Simulation summary

Calculations on HfTi2N2 (Immm, no. 71) with PBEsol yield an incompressibility of 214 GPa.
With r²SCAN, we obtain for Ta2W (I4/mmm, no. 139) an incompressibility of 234 GPa.
Calculations on Sc3InO2 (Pmmn, no. 59) with r²SCAN yield an incompressibility of 80 GPa.
Calculations on KYMnWO6 (P2_1, no. 4) with r²SCAN yield an incompressibility of 110 GPa.